Calculated properties

TaNb2Mo3 in P4/mmm
functional: GGA-PBEsol
DOS within ~0.4 eV of EF: 0.690 states/eV per atom